Simulation summary

At the r2SCAN on HSE06 geometries level, Zn on In's site in bixbyite In2O3 (Ia-3) (charge 0, spin 1/2, on the In site with 6 O at a mean 2.19 Å, about C2 symmetry) (remark: a lower, rearranged state exists) shows a total spin population on the In atoms of -0.02 electrons, a total spin population on the O atoms of 0.99 electrons and a total spin population on the Zn atoms of 0.03 electrons.